the CoNi5(100) surface [Cmmm] (thickness t = 10.4 Å) was studied in optB88-vdW, where its density of states N(E) averaged over approximately E_F ± 0.2 eV equals 1.399 states/eV per atom, its spin polarization near the Fermi level equals -80.78 % and its largest on-site spin moment equals 1.881 μB. Within rMS-RPBEl, YGeS [P4/nmm] is found to have a density of states N(E) averaged over approximately E_F ± 0.2 eV of 0.337 states/eV per atom. Within GGA-PBEsol, the rutile-type iridium oxide(101) surface (thickness t = 5.2 Å) is found to have a density of states N(E) averaged over approximately E_F ± 0.2 eV of 0.711 states/eV per atom. Within optPBE-vdW, the Pu2Ni2Sn(100) surface [P4/mbm] (thickness t = 3.5 Å) (remark: not the ground state) is found to have a density of states N(E) averaged over approximately E_F ± 0.2 eV of 3.275 states/eV per atom, a spin polarization near the Fermi level of 81.09 % and a largest on-site spin moment of 5.342 μB. Within GGA-PBEsol, the AuAg4(110) surface [I4/m] (thickness t = 13.6 Å) (remark: doubtful) is found to have a density of states N(E) averaged over approximately E_F ± 0.2 eV of 0.332 states/eV per atom. Cu4GaTe5 [R3m] was studied in optB88-vdW, where its density of states N(E) averaged over approximately E_F ± 0.2 eV equals 0.576 states/eV per atom. the HfTaNiSi2(010) surface [C2/m] (thickness t = 7.6 Å) was studied in GGA-PBEsol, where its density of states N(E) averaged over approximately E_F ± 0.2 eV equals 0.644 states/eV per atom. the chromium tetraphosphide(001) surface [C2/c] (thickness t = 10.6 Å) was studied in DFT-LDA, where its density of states N(E) averaged over approximately E_F ± 0.2 eV equals 0.404 states/eV per atom, its spin polarization near the Fermi level equals 16.64 % and its largest on-site spin moment equals 0.961 μB. Within HSE, the Ba4MgIn(110) surface [P4/mmm] (thickness t = 9.0 Å) (remark: doubtful) is found to have a density of states N(E) averaged over approximately E_F ± 0.2 eV of 0.959 states/eV per atom. Within r²SCAN, the Mg5Zn4(100) surface [I4/mmm] (thickness t = 8.7 Å) (remark: doubtful) is found to have a density of states N(E) averaged over approximately E_F ± 0.2 eV of 0.446 states/eV per atom. Within r²SCAN, the PdPtGe(11-20) surface [P3m1] (thickness t = 6.1 Å) is found to have a density of states N(E) averaged over approximately E_F ± 0.2 eV of 0.569 states/eV per atom. Within rMS-RPBEl, the BaRh2B2(101) surface [I4/mmm] (thickness t = 3.7 Å) (remark: doubtful) is found to have a density of states N(E) averaged over approximately E_F ± 0.2 eV of 0.593 states/eV per atom. Within HSE, BaSrPtSi [R3m] is found to have a density of states N(E) averaged over approximately E_F ± 0.2 eV of 0.614 states/eV per atom and an average v_F of 2.963 10⁵ m/s. Within optB88-vdW, the Co3Ga2Ge2(100) surface [Immm] (thickness t = 5.8 Å) is found to have a density of states N(E) averaged over approximately E_F ± 0.2 eV of 0.945 states/eV per atom. A film with its surfaces parallel to the (010) planes of Ba5ZnIn2 (approximately 7 Å thick, indexed in the ordered unit cell, with La on the outermost Ba sites) was studied in GGA-PBEsol, where its density of states N(E) averaged over approximately E_F ± 0.2 eV equals 1.403 states/eV per atom. A film with its surfaces parallel to the (11-20) planes of ordered Hf0.5Ti0.5Ni (approximately 8 Å thick, indexed in the ordered unit cell, with Pd on the outermost Ni sites) was studied in r²SCAN, where its density of states N(E) averaged over approximately E_F ± 0.2 eV equals 0.790 states/eV per atom.